Simulation summary

We ran rev-vdW-DF2 on the band of the O-H stretch of hydrogen-bonded OH bonded to Si (one mode per cell) at the reacting site before the step O-MoOCl3* + H2O → O-MoOCl2(OH)* + HCl (earlier: MoOCl4 binds at O-H and loses Cl as HCl) on SiO2(101) (α-cristobalite, 4.9 single silanols/nm²) (in-plane cell area of 1.6 nm²) (remark: such values missed their lab check in r2SCAN+rVV10) and found that its harmonic normal-mode frequency is 3521 cm^-1.